Calculated properties

hybrid DFT (HSE06) run on monoclinic HfO2 (space group P21/c, no. 14), C_O defect, on the O site with 4 Hf neighbours at a mean 2.20 Å, net spin 0 μB at charge 0 and 1 μB at charge -1 (remark: one charge is never the lowest (negative U); a lower electronic state was found; the host also self-traps holes; such energies were too low in their lab check) finished: photon energy of vertical emission on hole capture at charge -1, if radiative = 0.90 eV
HISS run on 4H-SiC (space group P63mc), vacancy of Si, on the quasi-cubic site of Si, net spin 3 μB at charge -1 and 2 μB at charge -2, in a metastable form at charge -1 (remark: such values missed their lab check) finished: vertical photoluminescence energy for electron capture at charge -1 = 0.51 eV, vertical photoionisation energy for electron release from charge state -2 = 1.35 eV, photon energy of vertical emission on hole capture at charge -2, if radiative = 2.33 eV, vertical photoionization energy for hole emission from charge state -1 = 3.17 eV